[r2SCAN ΔSCF on r2SCAN+rVV10 geometries] α-cristobalite SiO2(101) with 4.9 single silanols per nm², Fe atom (in FeHS; bonded to S, and to 2 O of the surface) of the adsorbed product of the step O-Fe(C5H5)* + H2S → O-Fe(SH)* + CpH (earlier: FeCp2 binds at O-H and loses Cp as CpH), coverage 0.61 per nm² (remark: not checked against measurements; the product may have lower forms; less sure, as electrons probably drifted into a level that the hole pulls down; about the mean of a spin-split line; functionals disagree widely; less sure for a transition metal in a compound): core-level Fe 2p3/2 binding-energy shift (relative to Fe bonded to 10 C in gaseous FeCp2) = 2.41 eV, final-state (screening) part of the Fe 2p3/2 shift (relative to Fe bonded to 10 C in gaseous FeCp2) = 0.30 eV